First-principles data

crystal	space group	system	functional	remark	ΔE_f [eV]
GeBrAt	P3m1	neutral antisite At on the Br sublattice (AtBr), 27-atom host supercell, chemical potentials taken from the elemental phases	rVV10	-	0.8
ZnPt₂IrSc₄	R-3m	neutral vacancy on the Sc sublattice (VSc) (8-fold site), 32-atom host supercell, chemical potentials taken from the elemental phases	DFT-PBEsol	-	1.8
ZnCuLuAs₂	P3m1	neutral vacancy on the Zn sublattice (VZn), 30-atom host supercell, chemical potentials taken from the elemental phases	SevenNet-0 (machine-learned potential)	-	0.9
Al₇Cu₂Y₂La	C2/m	neutral vacancy on the Al sublattice (VAl) (7-fold site), 36-atom host supercell, chemical potentials taken from the elemental phases	vdW-DF	doubtful: it includes the strain energy of another functional's geometry	1.9
CuBa₂TeO₆	I4/mmm	neutral native O interstitial (Oᵢ), 30-atom host supercell, chemical potentials taken from the elemental phases	DFT-HSE06	doubtful: it includes the strain energy of another functional's geometry	2.0
Sc5SbTe5	P-1	neutral Te vacancy (site 2 of 3), 33-atom cell, from the pure elements	DFT-HSE06	doubtful: it includes the strain energy of another functional's geometry	3.9
Sr2IrPt3Ge4	P-4m2	neutral Sr interstitial, 30-atom cell, from the pure elements	DFT-HSE06	doubtful: it includes the strain energy of another functional's geometry	4.1
GaCr₂Ti₂S₈	Imm2	neutral antisite Ga on the Cr sublattice (GaCr), 26-atom host supercell, chemical potentials taken from the elemental phases	DFT-r2SCAN	-	1.2
Al₄Ag₆Y	P-6m2	neutral H at an interstitial site (Hᵢ), 33-atom host supercell, chemical potentials taken from the elemental phases	r2SCAN+SOC	doubtful: it includes the strain energy of another functional's geometry	0.5
Heusler Ga₂RhLi	-	neutral vacancy on the Rh sublattice (VRh), 64-atom host supercell, chemical potentials taken from the elemental phases	DFT-HSE06	doubtful: it includes the strain energy of another functional's geometry	2.1
IrNbTa₂	P4₂/mmc	neutral antisite Nb on the Ir sublattice (NbIr), 32-atom host supercell, chemical potentials taken from the elemental phases	SevenNet-l3i5 (machine-learned potential)	-	1.4
Mg2HgZn5S8	P3m1	neutral S vacancy (site 8 of 8), 64-atom cell, from the pure elements	DFT-PBEsol	-	3.7
Sn₃Ge₇Si₂	P3m1	neutral vacancy on the Ge sublattice (VGe) (site 2 of 7), 36-atom host supercell, chemical potentials taken from the elemental phases	PET-OMat-S (machine-learned potential)	-	2.2
HgAgF₆	P-1	neutral vacancy on the Hg sublattice (VHg), 32-atom host supercell, chemical potentials taken from the elemental phases	DFT-PBEsol	-	4.9
Ga₇Zn₅La	C2	neutral vacancy on the Zn sublattice (VZn) (next to 7 Ga and 3 Zn), 26-atom host supercell, chemical potentials taken from the elemental phases	DFT-r2SCAN	doubtful	-0.2
AlPd₃	P4/mbm	neutral vacancy on the Pd sublattice (VPd) (site 2 of 3), 32-atom host supercell, Al-rich regime	DFT-HSE06	doubtful: it includes the strain energy of another functional's geometry	0.4
cubic double perovskite BiLuBa₂O₆	-	neutral vacancy on the O sublattice (VO), 30-atom host supercell, chemical potentials taken from the elemental phases	GAM	doubtful: it includes the strain energy of another functional's geometry	2.3
Mo₂WZrS₈	P-6m2	neutral vacancy on the S sublattice (VS) (site 4 of 4), 36-atom host supercell, chemical potentials taken from the elemental phases	DFT (LDA)	doubtful: it includes the strain energy of another functional's geometry	2.9
Sc4PdAu2Ga	R-3m	neutral Sc-on-Pd antisite, 32-atom cell, from the pure elements	MACE-MPA-0 (machine-learned potential)	-	2.2
CdLiRbS₂	I-4m2	neutral antisite Li on the Cd sublattice (LiCd), 25-atom host supercell, chemical potentials taken from the elemental phases	DFT-PBEsol	-	0.2
Zn₇S₅SeTe	R3m	neutral vacancy on the S sublattice (VS) (site 5 of 5), 42-atom host supercell, chemical potentials taken from the elemental phases	MACE-MPA-0 (machine-learned potential)	-	3.7
MnTa₂	I4/mmm	neutral vacancy on the Mn sublattice (VMn), 27-atom host supercell, Ta-rich regime	r2SCAN+SOC	-	1.9
Ag₂NaPS₄	I-42m	neutral antisite Ag on the Na sublattice (AgNa), 32-atom host supercell, chemical potentials taken from the elemental phases	DFT-r2SCAN	-	2.5
AlIrMo₄Nb₂	Pm	neutral vacancy on the Al sublattice (VAl), 32-atom host supercell, chemical potentials taken from the elemental phases	DFT-r2SCAN	-	3.9